Compound	Symmetry	System	Method	Remark	Result
CaZrPd₂Pb	#65	at a pressure of 2 GPa	GGA-PBE	-	DOS within ~0.2 eV of EF 0.509 states/eV per atom
Ni8CN	P4/mmm	-	GGA-PBEsol	-	DOS within ~0.2 eV of EF 1.507 states/eV per atom; DOS spin polarization near EF -34.83 %; maximum site-projected spin moment 0.635 Bohr magnetons
Y₂CN	#166	-	GGA-PBE	-	DOS within ~0.2 eV of EF 0.692 states/eV per atom; mean Fermi velocity ⟨vF⟩ 3.665 10⁵ m/s; Voigt–Reuss–Hill shear modulus 73.16 GPa; E_Hill 186.6 GPa; single-crystal elastic constant C11 228.4 GPa; single-crystal elastic constant C12 104.6 GPa
CuGaO2	Cmc21	-0.75% biaxial strain in the (001) plane	GGA-PBE	-	DOS within ~0.2 eV of EF 0.383 states/eV per atom
tin antimonide (SnSb)	#191	at a pressure of 1.5 GPa	PBEsol+D3(BJ)+SOC	-	DOS within ~0.2 eV of EF 0.514 states/eV per atom; mean Fermi velocity ⟨vF⟩ 13.16 10⁵ m/s
Ni₆Ag₂BiSb	#25	-	GGA-PBEsol	-	DOS within ~0.2 eV of EF 0.745 states/eV per atom
Fe2Pd	P-6m2	-	r2SCAN meta-GGA	-	DOS within ~0.2 eV of EF 0.900 states/eV per atom; DOS spin polarization near EF -71.42 %; maximum site-projected spin moment 3.213 Bohr magnetons
Pb₃SiGe₄	#156	uniaxially strained by +1.5% along [11̄00]	GGA-PBEsol	-	DOS within ~0.2 eV of EF 0.155 states/eV per atom; energy relative to the unstrained structure 1.266 meV atom⁻¹; tension-positive uniaxial stress 0.948 GPa
TaTiCN	#160	-	GGA-PBEsol	-	DOS within ~0.2 eV of EF 0.327 states/eV per atom; mean Fermi velocity ⟨vF⟩ 6.811 10⁵ m/s
PdNi	#166	biaxial ε∥ = -1%, (0001) plane	GGA-PBEsol	-	DOS within ~0.2 eV of EF 1.573 states/eV per atom; mean Fermi velocity ⟨vF⟩ 2.984 10⁵ m/s; DOS spin polarization near EF -75.55 %; maximum site-projected spin moment 0.839 Bohr magnetons; energy relative to the unstrained structure 3.429 meV atom⁻¹; average in-plane stress (tensile positive) -4.123 GPa
PtSi₂C₂Sn	#44	uniaxially strained by +1% along [100]	r2SCAN+SOC	doubtful	DOS within ~0.2 eV of EF 0.134 states/eV per atom
platinum silicide (PtSi)	#198	-	PW91	-	DOS within ~0.2 eV of EF 0.240 states/eV per atom